With rev-vdW-DF2, we obtain for 2L HfSe₂ with antiparallel AbC-AcB stacking order (at -2% biaxial strain, sites lettered from the bottom, anions in capitals) (remark: not checked against measurements; rough, as the gap is nearly or fully closed) a potential step (top vacuum minus bottom vacuum) of 94.2 mV, an interlayer shear frequency ωS in the rigid-layer model of 11.8 cm^-1, a layer-breathing mode (LBM) frequency for rigid layers of 27.5 cm^-1 and a difference in mean electrostatic potential at the atomic sites (upper layer minus lower) of 80.7 mV. With transition-state theory on r2SCAN+rVV10, we obtain for the reaction H2 → H* + H* on bare Ru(0001) (1.01 nm² cell, gas at 10 Pa) (remark: this method missed its lab check on barriers; assumes that the H is carried off; the adsorbed molecule has a nearly broken bond) a base-10 logarithm of the per-site net rate in s⁻¹ at 150 °C, assuming no competing reactions of 5.3, a base-10 logarithm of the per-site net rate in s⁻¹ at 250 °C, assuming no competing reactions of 5.2, a base-10 logarithm of the per-site net rate in s⁻¹ at 350 °C, assuming no competing reactions of 5.2 and a base-10 logarithm of the per-site net rate in s⁻¹ at 450 °C, assuming no competing reactions of 5.1. Calculations on an O atom (bonded to 1 In, 1 Ga and 1 Zn; 2.44 Å from the defect) at an O vacancy holding two H (charge 0; as two H on metals; the missing O was bonded to 1 In, 1 Ga and 1 Zn; nearest metals Ga at 1.9 Å, Zn at 2.3 Å, In at 2.5 Å, Ga at 2.8 Å and Ga at 3.1 Å) in amorphous InGaZnO₄ with LAK on r2SCAN geometries (remark: such values missed their lab check; a learned potential made the glass; includes a lasting rearrangement of the glass) yield a ¹⁷O quadrupole coupling C_Q (eQV_zz/h) of 4.57 MHz. With optB88-vdW//r2SCAN+rVV10, we obtain for the reaction Ru(chd)(CO)3 → Ru(chd)(CO)2* + CO (Ru(chd)(CO)3 = tricarbonyl(1,3-cyclohexadiene)ruthenium) at a full inhibitor layer of (dimethylamino)trimethylsilane (bound by SiMe3(NMe2) + H* → SiC3H9* + C2H7N; 2.8 per nm²) on a-SiO₂ slab with 4.1 surface OH per nm² (1.45 nm² cell) (remark: not checked against measurements; from a constrained structure, not a true saddle; one patch of a glass that a learned potential made; the slab has a lower form) a TS energy relative to separated reactants of 1.28 eV, a transition-state energy relative to the adsorbed state of 2.03 eV and a change in transition-state energy on inhibition, inhibited minus uninhibited, most favourable site on each surface of 0.70 eV. Calculations on gaseous SeCl(OiPr) (name: chloro(isopropoxo)selenium) with ωB97M-V without VV10//ωB97X-D3(BJ) (remark: not checked against measurements) yield an α_iso (static, electronic) of 12.8 Å3. Calculations on a 0°-aligned WSe₂/WSe₂ bilayer (bottom layer AbA, top layer BcB) (under a vertical pressure of 8 GPa, sites lettered from the bottom, anions in capitals) with optB86b-vdW (remark: not checked against measurements) yield a potential step (top vacuum minus bottom vacuum) of -127.9 mV, an interlayer shear frequency ωS in the rigid-layer model of 29.0 cm^-1, a layer-breathing mode (LBM) frequency for rigid layers of 51.1 cm^-1, a splitting between the two highest valence bands at K of 162 meV and a difference in mean electrostatic potential at the atomic sites (upper layer minus lower) of -124.1 mV. With optB88-vdW//rev-vdW-DF2, we obtain for MoO₂Br₂ on Mo(110) with 5.3 preadsorbed Br atoms per nm² (1.12 nm² cell) (remark: the same calculation in rev-vdW-DF2 missed its lab check on clean surfaces; the layer rearranges into a higher form than its reference, and a lower one may exist; it may split as it lands) a change in E_ads with respect to the pristine surface (positive = less strongly bound) of 1.85 eV. With optB88-vdW//rev-vdW-DF2, we obtain for SiBr adsorbed on Si-terminated TaSi2(10-12) (remark: the same calculation in rev-vdW-DF2 missed its lab check) a ΔE_form with SiH₄, HBr and H₂ gases as the energy reference of -1.53 eV. Calculations on the CH₂FCF + F⁻ channel of DEA to gaseous CH₂FCF₂ (parent molecule: 1,1,2-trifluoroethyl radical) with CCSD(T)//ωB97X-D3(BJ) (remark: not checked against measurements) yield a 0 K thermochemical limit for the reaction of 1.19 eV. With ωB97M-V//r2SCAN+rVV10, we obtain for the reaction O-H* + SiMe2(NMe2)2 → O-SiMe2(NMe2)* + HNMe2 (first ligand exchange) on hydroxylated m-HfO₂(1̄11), OH_t = 2.3 nm⁻² and OH_br = 2.3 nm⁻² (t = terminal, br = bridging) (1.31 nm² cell) (remark: not checked against measurements) a reactant adsorption energy (negative if bound) of -1.49 eV and a reaction energy ΔE, separated reactants → separated products, at the most favorable site found of -1.89 eV. Calculations on Si–N bond cleavage by HF together with H₃O⁺ in the silicon nitride cluster model Si(NHSiH₃)(NH₂)₂-NH₂ in aqueous solution (3 further explicit waters, etchant at 1 mol/L, its parts already together, associative path) with ωB97M-V/C-PCM//B3LYP-D4 (remark: this method missed its lab check; in ωB97M-V/SMD it lies below a neighboring minimum, so is no barrier from that side) yield a ΔG‡ of TS2 (2 H transfers) measured from the separated reactants at 25 °C of -59.3 kJ mol⁻¹. Calculations on the reaction PhSH → SH* + C6H5* (PhSH = benzenethiol) on bare Cu(111) (0.88 nm² cell) with RPBE//r2SCAN+rVV10 (remark: r2SCAN+rVV10 missed its lab check on barriers) yield a transition-state energy relative to the adsorbed state of 1.40 eV and a TS energy relative to separated reactants of 1.88 eV. With r2SCAN+rVV10, we obtain for the reaction O-GaMe2* + N2O → O-GaMe(OMe)* + N2 (oxidant's insertion; following O-H* + GaMe3 → O-GaMe2* + CH4; the grafted Ga is bonded to one O and one OH of the surface) on hydroxylated β-Ga₂O₃(010) surface (5.8 terminal OH nm⁻², 5.8 bridging OH nm⁻²) (1.37 nm² cell) a difference in zero-point energy between the transition state and the adsorbed state of -0.10 eV, a difference in zero-point energy between the transition state and the separated reactants of -0.08 eV, a zero-point correction to E_ads before reaction of 0.03 eV and a ΔZPE of reaction (separated reactants → separated products) of 0.00 eV. Calculations on SiH2I2 adsorbed on a full inhibitor layer of aniline (bound by aniline → C6H6N* + ½ H2; 4.5 per nm²) on clean TiN(100) surface (1.78 nm² cell, gas at 10 Pa) with transition-state theory on optB88-vdW//r2SCAN+rVV10 (remark: not checked against measurements; with estimated vibrations) yield a log10(equilibrium coverage) of the molecularly adsorbed species at 400 °C, as a fraction of sites and with reactions neglected of -10.4. With r²SCAN, we obtain for C on Si's site next to a vacancy of Si in diamond cubic Si (Fd-3m) (net spin 0 μB at charge 0 and 1 μB at charge -1) (remark: the spin is unsure; may be a broken-symmetry spin state; such energies were too low in their lab check) a vertical emission energy for radiative capture of an electron by the defect in charge state 0 of 0.28 eV, a vertical defect-to-conduction-band transition energy, initial charge -1 of 0.44 eV, a vertical PL energy, valence band hole captured by the defect at q = -1 of 0.34 eV and a vertical valence-band-to-defect transition energy, initial charge 0 of 0.50 eV. With r²SCAN, we obtain for an In vacancy with added H near the interface of amorphous Al2O3 on bixbyite In2O3(001) (3.7 Å into the bixbyite In2O3 from interface 1) (remark: one site in one model; not checked against measurements) a binding energy (positive if bound) relative to interstitial H 7.3 Å into the bixbyite In2O3 (Fermi level at the VBM of bixbyite In2O3) of 1.19 eV, a binding energy (positive if bound) relative to interstitial H 7.3 Å into the bixbyite In2O3 (Fermi level at mid-gap of bixbyite In2O3) of 1.79 eV and a binding energy (positive if bound) relative to interstitial H 7.3 Å into the bixbyite In2O3 (Fermi level at the CBM of bixbyite In2O3) of 2.41 eV. With LAK on r2SCAN geometries, we obtain for an O atom (bonded to 3 In and 1 Ga; 3.36 Å from the defect) at an O vacancy (charge +2; the missing O was bonded to 2 In and 1 Ga; nearest metals In at 2.2 Å, In at 2.2 Å, Ga at 2.3 Å, Ga at 3.5 Å and Ga at 3.5 Å) in amorphous In-Ga mixed oxide with a molar In-to-Ga ratio of 1:1 (remark: such values missed their lab check; a learned potential made the glass) a ¹⁷O quadrupole coupling C_Q (eQV_zz/h) of 2.84 MHz. With LAK ΔSCF on r2SCAN geometries, we obtain for the metal atom (of those within 4 Å) whose 1s level changes most at interstitial H (charge +1) in amorphous In-Zn oxide (In:Zn = 1:1) (remark: not checked against measurements; a learned potential made the glass; some sites aren't minima in HSE06; some sites include a lasting rearrangement of the glass) a site-to-site variation (1σ) in the Zn 2p core-level shift across the 7 sites where the atom in question is Zn of 0.30 eV. Calculations on an interstitial H atom (Hᵢ) in β-Si₃N₄ (charge 0, spin 1/2, about C3h symmetry, nucleus: Si with 4 N at 1.73 to 1.74 Å, 3.06 Å from the atom with the most spin, mean of 6 alike) with r2SCAN on HSE06 geometries (remark: this charge is never the stable one; the isotropic part lacks core polarization) yield a ²⁹Si a_iso of -0.07 MHz and a ²⁹Si anisotropic HFCC A_aniso (A∥ = A_iso + 2A_aniso) of -0.64 MHz. Calculations on B incorporated on the Al sublattice (B_Al) in B3 AlSb (neutral, 1e20 defects/cm³) with r2SCAN + T-matrix and Boltzmann transport (remark: this method missed its lab check) yield a κ_lat at 300 K with the defects modeled as pure mass disorder of 59.1 W m-1 K-1 and a κL (300 K, defect IFC perturbation only) of 35.9 W m-1 K-1. With RPBE//r2SCAN+rVV10, we obtain for the etch step *NbF2 + *F → NbF3(g) (the Nb is an adatom, and takes F from the terrace) on Nb(110) with 3.3×10¹⁴ F/cm² on its terrace (1.23 nm² cell) (remark: not checked against measurements) a reaction energy to the adsorbed products, before desorption of 0.47 eV. With r2SCAN on HSE06 geometries, we obtain for the Al vacancy (V_Al) in alpha-Al₂O₃ (R3̄c) (charge -2, spin 1/2, about C1 symmetry, nucleus: Al with 6 O at 1.91 to 1.93 Å, part of the defect, 3.76 Å from the atom with the most spin) a ²⁷Al nuclear quadrupole coupling constant (NQCC) of 3.52 MHz and a Voronoi spin population of the atom of 0.000 electrons. Calculations on an O atom (bonded to 2 Ga and 1 Zn; 2.36 Å from the defect) at an O vacancy (charge +2; the missing O was bonded to 3 Ga and 1 Zn; nearest metals Ga at 1.9 Å, Zn at 2.4 Å, Ga at 2.4 Å, Ga at 2.5 Å and Ga at 3.2 Å) in amorphous Ga-Zn oxide (Ga:Zn = 5:1) with LAK on r2SCAN geometries (remark: such values missed their lab check; a learned potential made the glass) yield a ¹⁷O quadrupole coupling C_Q (eQV_zz/h) of 4.74 MHz. Calculations on a Ga atom (neighbours O at 1.89, 1.92, 1.95, 2.00 and 2.11 Å; nearest metal Zn at 2.81 Å; 4.25 Å from the defect) at interstitial H (charge 0; as H on metal; nearest metals Zn at 1.7 Å, Zn at 1.9 Å, Zn at 2.7 Å, In at 3.0 Å and Zn at 3.1 Å) in amorphous In-Ga-Zn oxide (In:Ga:Zn = 3:1:2) with LAK on r2SCAN geometries (remark: a learned potential made the glass; the structure isn't a minimum in HSE06; the isotropic part lacks core polarization; this form is never the stable one in HSE06) yield a Ga-69 isotropic HFCC of 28.9 MHz, a principal hyperfine parameter Aii(⁶⁹Ga), smallest by absolute value of 25.1 MHz, an intermediate-magnitude principal value of the ⁶⁹Ga hyperfine tensor of 26.3 MHz and a ⁶⁹Ga hyperfine principal value (largest in magnitude) of 35.3 MHz.